Crystal, Method, Interface spacing [Å]
CuZn (110) on top of ZnO (10−10), r2SCAN+rVV10, 2.12
Pt (111) on top of BeAl2O4 (101), r2SCAN+rVV10, 1.64
Cu3Au (111) on top of AlN (11−20), r2SCAN+rVV10, 2.09
Li (110) on top of ThO2 (110), r2SCAN+rVV10, 2.68
Tl (0001) on top of β-silicon nitride-structured Si3N4 (0001), r2SCAN+rVV10, 2.01
Ir (111) on top of Ru-terminated RuSi (111), r2SCAN+rVV10, 2.09
Ca (111) on top of CaO (001), r2SCAN+rVV10, 2.76
Mo (110) on top of TiAl-terminated Ti3AlN (001), r2SCAN+rVV10, 2.21
Ir(001) on Al2O3(100) (β-gallia structure), r2SCAN+rVV10, 2.37
Pd(001) on HfO2(001) (baddeleyite structure), r2SCAN+rVV10, 1.60
TiAl (101) on top of baddeleyite-structured HfO2 (111), r2SCAN+rVV10, 1.41
Al (111) on top of OsB2 (110), r2SCAN+rVV10, 1.81
Os (0001) on top of MgCO3 (10−14), r2SCAN+rVV10, 2.28
Ni (001) on top of LaInO3 (010), r2SCAN+rVV10, 1.59
Ni(001) on CaSnO3(001) (orthorhombic perovskite structure), r2SCAN+rVV10, 1.11
Ni(001) on BeAl2O4(100) (olivine structure), r2SCAN+rVV10, 1.66
CuPd (110) on top of SnO2 (101), r2SCAN+rVV10, 1.56
Cr (110) on top of SrMoO4 (001), r2SCAN+rVV10, 1.39
Sb(0001) on TiO2(001) (brookite structure), r2SCAN+rVV10, 2.69
Mg (0001) on top of Ta2O5 (100), r2SCAN+rVV10, 1.81
Pd (111) on top of GaPO4 (01−12), r2SCAN+rVV10, 2.01
Ag (111) on top of rutile-structured GeO2 (101), r2SCAN+rVV10, 2.18
W (110) on top of KBr (001), r2SCAN+rVV10, 2.67
TiAl (101) on top of Ta3N5 (011), r2SCAN+rVV10, 1.00